Simulation summary

1. AgHgPuO5 in C2/c: r²SCAN field gradient Vzz (Hg) -60.1 ×10²¹ V/m², field gradient's asymmetry (Hg) 0.04, quadrupole coupling size (Hg) 562 MHz, highest NQR line (Hg) 281 MHz
2. Zr3PdPt2In3 in P-62m: r²SCAN field gradient Vzz (Pt) 20.7 ×10²¹ V/m², field gradient's asymmetry (Pt) 0.00
3. Cs2HgBr in Cmcm: r²SCAN+rVV10 field gradient Vzz (Hg) 15.1 ×10²¹ V/m², field gradient's asymmetry (Hg) 0.83, quadrupole coupling size (Hg) 142 MHz, highest NQR line (Hg) 78.6 MHz
4. AuV2O6 in C2/c: r²SCAN+U field gradient Vzz (Au) 6.88 ×10²¹ V/m², field gradient's asymmetry (Au) 0.82, quadrupole coupling size (Au) 90.9 MHz, highest NQR line (Au) 50.3 MHz
5. BaAuSbSe3 in P2_1/m: r²SCAN+rVV10 field gradient Vzz (Au) -8.58 ×10²¹ V/m², field gradient's asymmetry (Au) 0.62
6. Ca2PtGe3 in P6/mmm: r²SCAN field gradient Vzz (Pt) 39.1 ×10²¹ V/m², field gradient's asymmetry (Pt) 0.00, field gradient's asymmetry (Ge) 0.61
7. Ir2PdGa3 in P4/mmm: r²SCAN field gradient Vzz (Ir) 12.9 ×10²¹ V/m², field gradient's asymmetry (Ir) 0.00, quadrupole coupling size (Ir) 255 MHz, highest NQR line (Ir) 128 MHz
8. CuAu2F6 in C2/c: r²SCAN field gradient Vzz (Au) -25.2 ×10²¹ V/m², field gradient's asymmetry (Au) 0.76
9. Sr4AgAuN in Cmcm: r²SCAN field gradient Vzz (Au) 7.15 ×10²¹ V/m², field gradient's asymmetry (Au) 0.22, quadrupole coupling size (Au) 94.6 MHz, highest NQR line (Au) 47.7 MHz
10. Sc3AuAl3Ge2 in P-62m: r²SCAN field gradient Vzz (Au) -7.62 ×10²¹ V/m², field gradient's asymmetry (Au) 0.00
11. Y3MgIr2PtZn2 in Amm2: r²SCAN field gradient Vzz (Ir) 20.2 ×10²¹ V/m², field gradient's asymmetry (Ir) 0.37
12. CaIrZn3 in P4/nmm: r²SCAN field gradient Vzz (Ir) -13.0 ×10²¹ V/m², field gradient's asymmetry (Ir) 0.00
13. ordered Cs1.5K0.5OsO4 in P-3m1: r²SCAN field gradient Vzz (Os) -1.62 ×10²¹ V/m², field gradient's asymmetry (Os) 0.01
14. WFeRhIr in I-4m2: r²SCAN field gradient Vzz (Ir) 1.01 ×10²¹ V/m², field gradient's asymmetry (Ir) 0.00, quadrupole coupling size (Ir) 20.0 MHz, highest NQR line (Ir) 9.98 MHz
15. WPd2Au in P4/mmm: r²SCAN field gradient Vzz (W) 4.13 ×10²¹ V/m²
16. Pt2CrAl in P4/mmm: r²SCAN field gradient Vzz (Pt) -12.8 ×10²¹ V/m², field gradient's asymmetry (Pt) 0.58
17. Sr4RhAu in P4/mmm: r²SCAN field gradient Vzz (Au) -1.14 ×10²¹ V/m², field gradient's asymmetry (Au) 0.00, quadrupole coupling size (Au) 15.1 MHz, highest NQR line (Au) 7.57 MHz
18. CuAuGa4 in P4/mmm: r²SCAN field gradient Vzz (Au) -7.64 ×10²¹ V/m², field gradient's asymmetry (Au) 0.00, quadrupole coupling size (Au) 101 MHz, highest NQR line (Au) 50.5 MHz
19. Mo2IrPd in Pmm2: r²SCAN field gradient Vzz (Ir) 3.96 ×10²¹ V/m², field gradient's asymmetry (Ir) 0.26, quadrupole coupling size (Ir) 78.1 MHz, highest NQR line (Ir) 39.5 MHz, field gradient's asymmetry (Pd) 0.06
20. Ag2HgSiTe4 in I-42m: r²SCAN+rVV10 field gradient Vzz (Si) -0.078 ×10²¹ V/m²
21. Mg4PtAg2 in R-3m: r²SCAN field gradient Vzz (Pt) -2.82 ×10²¹ V/m², field gradient's asymmetry (Pt) 0.00
22. BaRhPtSn2 in P4/nmm: r²SCAN field gradient Vzz (Pt) -5.71 ×10²¹ V/m², field gradient's asymmetry (Pt) 0.00
23. Zr2AuSb3 in P-4m2: r²SCAN field gradient Vzz (Au) 20.5 ×10²¹ V/m², field gradient's asymmetry (Au) 0.00
24. Y6IrSe5 in C2/m: r²SCAN field gradient Vzz (Ir) 16.9 ×10²¹ V/m², field gradient's asymmetry (Ir) 0.52, quadrupole coupling size (Ir) 334 MHz, highest NQR line (Ir) 174 MHz